{"compound": "TaC₂", "space_group": "P6/mmm", "method": "LDA", "volume [Å³/atom]": 9}
{"compound": "ScGe₂BiSe₅", "space_group": "P3m1", "system": "(0001) biaxial strain, ε = +2%", "method": "rev-vdW-DF2", "volume [Å³/atom]": 26}